Task: estimate the PBEsol result for Pt3Co5Pd2 (P3m1) (on the lattice of Fe3Co5Pd2).
Answer: calculated electronic band gap 0.00 eV

Task: estimate the optB88-vdW result for Nb3Ru3Ga2 (R3m) (constrained to the V3Ru3Ga2 lattice).
Answer: electronic density of states near the Fermi level (within about 0.2 eV) 0.706 states/eV per atom

Task: estimate the AM05 result for Ca2LaAg2Ga7 (R-3m) (remark: doubtful: it includes the strain energy of another functional's geometry).
Answer: ΔEf -0.46 eV/atom

Task: estimate the mBEEF result for Cu2PtAl3 (P4/mmm).
Answer: volume 13.3 A^3/atom

Task: estimate the LDA result for SrAg3 (Pmmn).
Answer: calculated electronic band gap 0.00 eV

Q: What does r²SCAN+rVV10 give for MoOF4 (C2/c)?
A: The ⟨d⟩ from the Mo site to its 5 NNs is 1.819 Å.

Task: estimate the r²SCANh result for InGaB2As4 (Cm) (under 2.5 GPa pressure).
Answer: photon energy at which the absorption coefficient reaches 10 μm⁻¹ 2.769 eV, optical reflectivity at a wavelength of 589 nm 31.95 %, real refractive index (589 nm) 3.592, imaginary part of the refractive index at 589 nm 0.170, real refractive index (193 nm) 2.146 and imaginary part of the refractive index at 193 nm 3.088

Task: estimate the vdW-DF2 result for CsNpAgS3 (Cmcm) (+2.4% equibiaxial strain in (001)).
Answer: net spin moment 0.50 μ_B/atom

Task: estimate the r2SCAN result for Zr2NiSi2 (Immm).
Answer: volume 15.9 A^3/atom

Task: estimate the MACE-MPA-0 (machine-learned potential) result for Co3CuNi4 (Cm) (-3% biaxial strain in the (001) plane).
Answer: volume 10.6 A^3/atom

Task: estimate the HSE06 result for Pt4GeTe5 (R-3m) (+1.2% equibiaxial strain in (11-20)).
Answer: calculated electronic band gap 0.00 eV

Task: estimate the PBEsol result for Ba5Bi2OSe (P4/mmm).
Answer: harmonic mean of the directional hole effective masses 0.160 m_e, Hill-averaged shear modulus GH 20.41 GPa, E_VRH 51.49 GPa, stiffness matrix element C11 69.30 GPa and stiffness matrix element C12 20.03 GPa

Task: estimate the revTPSS result for GST124 (GeSb2Te4) (R-3m) (+1.5% equibiaxial strain in (0001)).
Answer: electronic density of states near the Fermi level (within about 0.2 eV) 0.393 states/eV per atom

Task: estimate the PBEsol result for Mn7Ge (Fm-3m) (remark: doubtful).
Answer: electronic density of states near the Fermi level (within about 0.2 eV) 1.227 states/eV per atom, electron spin polarization in an energy window around EF 15.27 %, Hill-averaged shear modulus GH 75.73 GPa, E_VRH 201.7 GPa, stiffness matrix element C11 232.1 GPa and stiffness matrix element C12 183.7 GPa

Task: estimate the r2SCAN result for Sr4TaVN2O6 (Amm2).
Answer: ΔEf -2.71 eV/atom

Task: estimate the rVV10 result for Ta5Mo3 (P4/mmm).
Answer: electronic density of states near the Fermi level (within about 0.2 eV) 0.913 states/eV per atom

Task: estimate the r2SCAN result for TiNbCu4Al2 (P4/mmm) (+2% biaxial strain in the (001) plane, other dimensions held) (remark: doubtful).
Answer: strain energy per atom 9.749 meV atom⁻¹

Task: estimate the PBEsol result for V3GaO8 (Cm) (AFM stacking of FM (010) layers).
Answer: net spin moment 0.00 μ_B/atom

Q: What does LDA give for Mn2RuGa (P4/mmm)?
A: The calculated electronic band gap is 0.00 eV.

Q: What does PBEsol give for Fe5Co2Ni (P42/mmc)?
A: The electronic density of states near the Fermi level (within about 0.4 eV) is 0.904 states/eV per atom, the electron spin polarization in an energy window around EF is -52.97 %, the largest single-site spin moment (m_max) is 2.655 μB and the energy relative to the ordered I4/mmm structure is -1.801 meV atom⁻¹.

Task: estimate the r2SCAN result for Sc5Co4In (P4/mmm).
Answer: ΔEf -0.39 eV/atom

Q: What does r2SCAN give for trinickel diselenide (Ni3Se2) (Cmcm)?
A: The electronic density of states near the Fermi level (within about 0.2 eV) is 0.775 states/eV per atom.

Q: What does PET-OMat-S (machine-learned potential) give for ScMn2 (Fd-3m)?
A: The stiffness matrix element C11 is 138.5 GPa, the stiffness matrix element C12 is 103.2 GPa and the stiffness matrix element C44 is -10.14 GPa.

Task: estimate the PBEsol result for CsRb3Mg2Sn2 (Pm).
Answer: volume 42.7 A^3/atom

Task: estimate the HSE06 result for GaAl5P5As (P3m1).
Answer: lattice parameter a 3.891 Å, cell length c 19.06 Å, ρ_calc 2.886 g cm⁻³, nearest-neighbor distance averaged over all atoms 2.373 Å, shortest Ga–X distance (X in the first shell) 2.377 Å and maximum distance from Ga to its first-shell neighbors 2.452 Å

Q: What does MACE-MPA-0+D3(BJ) (machine-learned potential) give for Mg2CdSn3O6 (Cm) (+6.75% shear strain between [100] and [010])?
A: The strain energy per atom is 2.214 meV atom⁻¹ and the shear component of the stress tensor is 0.599 GPa.

Q: What does r2SCAN give for ordered Ti0.5Zr0.5O2 (C2/m) (-1.5% uniaxial deformation along [001])?
A: The photon energy at which the absorption coefficient reaches 10 μm⁻¹ is 3.838 eV, the optical reflectivity at a wavelength of 589 nm is 15.45 %, the real refractive index (589 nm) is 2.295, the imaginary part of the refractive index at 589 nm is 0.000, the real refractive index (193 nm) is 2.290 and the imaginary part of the refractive index at 193 nm is 1.128.
Measurements on Ti0.5Zr0.5O2 (Pbcn) find a refractive index of 2.2 (film, at 500 nm).

Q: What does vdW-DF give for CdSnSeTe (P63mc)?
A: The harmonic mean of the directional hole effective masses is 0.307 m_e.

Task: estimate the LDA result for Co2Pt2NiAl (C2/m) (all spins aligned parallel).
Answer: net spin moment 0.56 μ_B/atom

Task: estimate the r2SCAN result for HfV2WO10 (P4) (under 10 GPa pressure).
Answer: median ħω of optical transitions 5.870 eV

Q: What does SevenNet-0 (machine-learned potential) give for Ta2Cr (I4/mmm) (remark: doubtful: it relaxed to a cell whose proportions differ from the given one's by over 8%)?
A: The ΔEf is -0.03 eV/atom.

Q: What does rev-vdW-DF2 give for TaSn2S2Se4 (C2/m) ([010], [100] shear strain component = +2.25%)?
A: The electronic density of states near the Fermi level (within about 0.2 eV) is 0.244 states/eV per atom, the strain energy per atom is 0.780 meV atom⁻¹ and the shear component of the stress tensor is 0.457 GPa.